| compound | symmetry | case | functional | remark | result | experiment |
|---|---|---|---|---|---|---|
| NbSSe | - | neutral S_Se in a sheet, supercell of 36 atoms | DFT (PBE) | doubtful | vacuum work function 5.67 eV | - |
| AlCV2 MAX phase | - | (10-10) facet, 7.5 Å thick film | r2SCAN meta-GGA | - | vacuum work function 4.08 eV | - |
| O3-CoNaO2 | R-3m, no. 166 | (11-20) facet, 7.2 Å thick film | r2SCAN meta-GGA | - | ionization potential 3.50 eV | - |
| OPb4S3 | - | two-dimensional structure | HSE06@PBE | - | ionization potential 4.45 eV | - |
| orthorhombic Al2Sb2TiZr | F222, no. 22 | - | r2SCAN meta-GGA | - | formation enthalpy -0.39 eV atom⁻¹ | - |
| trigonal C4Si3V | P3m1, no. 156 | - | DFT (PBE) | - | density of states within about 0.4 eV of the Fermi energy 0.254 states/eV per atom; spin polarization near EF 9.48 %; largest atomic spin magnetic moment 0.369 Bohr magnetons | - |
| AlFeP2S6 | - | two-dimensional structure | vdW-DF2 | - | net magnetization 0.30 μB per atom | - |
| rhombohedral Ga2SeTe | R-3m, no. 166 | (11-20) facet, 7.9 Å thick film | DFT (PBEsol) | doubtful | density of states within about 0.2 eV of the Fermi energy 0.457 states/eV per atom | - |
| hexagonal Co3Ge2 | P-6m2, no. 187 | (11-20) facet, 7.7 Å thick film | DFT (PBE) | - | net magnetization 0.46 μB per atom | - |
| tetragonal GeSiW | I4mm, no. 107 | (100) facet, 6.5 Å thick film | DFT (PBEsol) | - | theoretical electronic band gap 0.00 eV | - |
| cubic B6La | Pm-3m, no. 221 | - | PET-OMat-S (machine-learned potential) | - | formation enthalpy -0.55 eV atom⁻¹ | formation enthalpy -400.4 kJ/mol, or -0.5928 eV/atom (298 K, solution calorimetry in Pt) |
| alpha-As | - | two-dimensional structure, 2 ML | r2SCAN+D3(BJ) | - | ionization potential 5.24 eV | - |
| rhombohedral I2KNa | R-3m, no. 166 | Te_I, 1 out of 14 | DFT (PBE) | - | cell spin magnetic moment 1 Bohr magnetons; largest atomic spin magnetic moment 0.324 Bohr magnetons | - |
| t-HfO2 | - | (100) facet, 5.3 Å thick film | HSE06@PBE | - | theoretical electronic band gap 4.20 eV | HfO2 (phase not stated): band gap 6.0 eV (gate oxide) |
| tetragonal AgF2Li | I-42d, no. 122 | (110) facet, 3.7 Å thick film | DFT (PBE) | - | E_vac − E_CBM 3.47 eV | - |
| trigonal CdF9K3Mg2 | P-3m1, no. 164 | - | HSEsol | doubtful: it includes the strain energy of another functional's geometry | energy relative to the composition-weighted average of KMgF3 and KCdF3 in their Pm-3m forms 2.015 meV/atom | - |
| trigonal MgS3Zn2 | P3m1, no. 156 | (11-20) facet, 5.8 Å thick film | DFT (PBEsol) | - | average nearest-neighbor distance 2.289 Å; slab thickness between the outermost nuclei 4.228 Å; shortest interatomic distance d_min 2.241 Å | - |
| ZrTiN2 | P-6m2 | (11-20) surface, 6.1 Å film | PET-MAD-S 1.6 (machine-learned potential) | - | E_surf 2.55 J/m^2 | - |
| B1 AlAs | - | (001) facet, 5.2 Å thick film | r2SCAN meta-GGA | - | vacuum work function 5.14 eV | - |
| monoclinic AsClS2Sn4 | Pm, no. 6 | - | DFT-LDA | - | formation enthalpy -0.47 eV atom⁻¹ | - |
| orthorhombic CoFeNi | Imm2, no. 44 | - | DFT-LDA | doubtful | density of states within about 0.2 eV of the Fermi energy 1.391 states/eV per atom; spin polarization near EF -33.11 % | - |
| ScBiSSeTe | - | neutral Se vacancy (next to 2 Bi and 1 Sc) in a sheet, 20-atom cell | HSE06 hybrid DFT | - | theoretical widest band gap in the vicinity of the Fermi level 0.622 eV; theoretical highest occupied to lowest unoccupied eigenvalue gap 0.622 eV | - |
| orthorhombic CHf2Si | Pmn21, no. 31 | (100) facet, 9.6 Å thick film | DFT (PBE) | - | vacuum work function 4.06 eV | - |
| orthorhombic Ge6V2W | C222, no. 21 | (001) facet, 6.6 Å thick film | PET-OMAD-S (machine-learned potential) | - | E_surf 1.49 J/m^2 | - |
| cubic Pt2Th | Fd-3m, no. 227 | Sr_Th, 1 out of 8 | r2SCAN meta-GGA | - | density of states within about 0.4 eV of the Fermi energy 0.642 states/eV per atom | - |
| Hg6Se5Te | P3m1 | neutral Hg vacancy (site 3 of 6), 36-atom cell | r2SCAN meta-GGA | - | mean radial shift ⟨Δr⟩ of the defect's first neighbours (negative if inward) -0.175 Å; largest displacement magnitude among host-lattice atoms 0.272 Å | - |
| L-FOSb | - | - | HSE06@PBE | - | theoretical widest band gap in the vicinity of the Fermi level 4.211 eV; theoretical highest occupied to lowest unoccupied eigenvalue gap 4.211 eV | - |
| rhombohedral Al3As5In2 | R3m, no. 160 | (11-20) facet, 8.3 Å thick film | MACE-MPA-0 (machine-learned potential) | - | E_surf 0.50 J/m^2 | - |
| monoclinic MgO3Zn2 | Cm, no. 8 | - | PBE+D3 | - | volume 12.2 A^3/atom | - |
| tetragonal O2Zr | P42/nmc, no. 137 | - | DFT-LDA | - | theoretical minimum direct energy gap 4.085 eV | O2Zr (tetragonal, P42/nmc): smallest direct gap 5.87 eV (film, nanostructure, 5 nm layers in Al2O3 nanolaminate, Al2O3 absorption subtracted, optical transmission and reflection) |
| In5GaSe4S2 | Cm | sheet, 1 layer | rev-vdW-DF2 | doubtful | E_vac − E_CBM 4.74 eV | - |
| GaBPAs | R3m | - | MS2 | - | density of states within about 0.4 eV of the Fermi energy 0.035 states/eV per atom | - |